Within PBEsol on HSE06 geometries, zinc at a substitutional site neighboring arsenic at a substitutional site in Si-I (charge +1, spin 1, about C3v symmetry, nucleus: Si with 3 Si at 2.33 to 2.35 Å and 1 Zn at 2.44 Å, 2.44 Å from the atom with the most spin, mean of 3 alike) (remark: the ground state is unsure; probably depends on the cell's size; the isotropic part lacks core polarization) is found to have a ²⁹Si Fermi contact term of -19.5 MHz and a b(²⁹Si) (A∥ = a + 2b) of -8.10 MHz.

Within PBEsol on HSE06 geometries, a boron-for-carbon substitution in 4H-SiC (4H polytype, charge 0, spin 1/2, on the quasi-cubic site of C, about C1 symmetry, nucleus: Si with 3 C at 1.89 to 1.90 Å and 1 B at 1.92 Å, 1.92 Å from the atom with the most spin, mean of 2 alike) (remark: the isotropic part lacks core polarization) is found to have a ²⁹Si Fermi contact term of 13.3 MHz and a b(²⁹Si) (A∥ = a + 2b) of 0.30 MHz.